DFT results

MnGe$_4$S$_2$Se$_3$ [R3m, no. 160] by PBEsol (remark: not the ground state) => mean atomic volume 20 Å³ per atom
BaSr$_2$CaTa$_2$O$_9$ [P$\bar{3}$m1, no. 164] by r²SCAN => max. Γ phonon freq. (computed cell) 860.6 cm-1